Computed values

Crystal	Symmetry	Method	net magnetization [μB per atom]
W4Cr5	I4/mmm, no. 139	DFT-r2SCAN	0.00
Pd5Te7	C2/m	DFT-r2SCAN	0.00